At the r2SCAN+rVV10 level, AuAlS2 (I-42d) shows a magnetic moment of 0.0 μB per atom.
At the r2SCAN+rVV10 level, orthorhombic ThBr2F2 (Cmcm) shows a density of 6.75 g/cm³ and a cohesive energy of 5.43 eV/atom.
At the r2SCAN+rVV10 level, Tl$_{4}$Ba$_{3}$Se$_{5}$ (R-3m, rhombohedral) shows a formation energy of -1.4 eV per atom.
According to r2SCAN, Mn$_{6}$GaSn (P-6m2, hexagonal) has a magnetic moment of 1.0 μB per atom.
According to r2SCAN, Li$_{4}$Ni$_{9}$Si$_{3}$ (R32, rhombohedral) has a magnetic moment of 0.0 μB per atom.
According to r2SCAN+rVV10, GdYSe2S (Cmcm) has a shear modulus of 37 GPa and a Young's modulus of 96 GPa.
According to r2SCAN, germania (I2$_{1}$3, cubic) has a magnetic moment of 0.0 μB per atom.
At the r2SCAN level, Au$_{3}$Ga$_{2}$Sn (P6$_{3}$/mmc, hexagonal) shows a formation energy of -0.2 eV per atom.
At the r2SCAN level, spinel Y$_{2}$CdSe$_{4}$ (Fd-3m, cubic) shows a shear modulus of 20 GPa and a Young's modulus of 53 GPa.
According to r2SCAN, Li$_{5}$InS$_{4}$ (I222, orthorhombic) has a calculated band gap of 3.5 eV.
At the PBE+U level, KCoFe$_{3}$O$_{7}$ (P3, trigonal) shows a formation energy of -1.5 eV per atom.
According to r2SCAN+U, HeCoF$_{3}$ (I4$_{1}$/amd, tetragonal) has a magnetic moment of 0.0 μB per atom.
According to r2SCAN+rVV10, niobium oxytrifluoride (I4, tetragonal) has a density of 4.11 g/cm³, an energy above competing phases of 32 meV/atom and a cohesive energy of 5.71 eV/atom.
In experiments on TiCl3 (phase not stated), the formation enthalpy is -172.3 kcal/mol (298 K, reduction equilibria). According to r2SCAN+rVV10, titanium trichloride (C2/m, monoclinic) has a formation energy of -1.9 eV per atom.
When Cs2AgBiBr6 (Fm-3m) is measured, the band gap is 1.9 eV (double perovskite). At the HSEsol level, elpasolite cesium silver bismuth bromide shows a calculated band gap of 2.0 eV.
At the HSE06 level, CaMg$_{4}$O$_{5}$ (C2/m, monoclinic) shows a calculated least direct gap of 6.08 eV.
According to r2SCAN, MgZnTi2O6 (R-3) has a calculated least direct gap of 3.49 eV.
As measured, Sb (R-3m) has a density of 6691 kg/m³, or 6.691 g/cm³ (293 K) and a cohesive energy of 2.75 eV per atom (experimental). According to PBE, antimony (Im-3m, cubic) has a density of 7.42 g/cm³, an energy above competing phases of 239 meV/atom, a cohesive energy of 2.46 eV/atom and a states at Fermi level of 0.64 per eV per atom.
According to r2SCAN+rVV10, CaBe$_{2}$(BO$_{3}$)$_{2}$ (P-1, triclinic) has a formation energy of -2.9 eV per atom.
At the r2SCAN+D4 level, Li$_{2}$YBiI$_{6}$ (P2$_{1}$/m, monoclinic) shows a density of 4.57 g/cm³.
According to r2SCAN+U, Ni$_{2}$PdO$_{4}$ (P4/mmm, tetragonal) has a volume of 10 Å³ per atom.
At the r2SCAN+U level, Cs$_{3}$Co$_{4}$O$_{8}$ (P-4, tetragonal) shows a formation energy of -1.3 eV per atom.
According to r2SCAN, Ca3ScBN4 (C2/m) has a volume of 14 Å³ per atom.
Measurements on Cu2ZnSnSe4 (kesterite) find a band gap of 1.0 eV (direct). At the HSE06 level, stannite-type CZTSe shows a calculated band gap of 0.6 eV.